Ge4PbC3 (space group P3m1, No. 156) by GFN1-xTB (tight binding) (remark: without LO-TO splitting) → ω_max(Γ) 867 1/cm
InGa2Al3Sb6 (space group P3m1), +2% biaxial strain in the (11-20) plane, other dimensions held by r2SCAN → frequency of the lowest Γ-point optical mode (negative values denote imaginary frequencies) 29.43 1/cm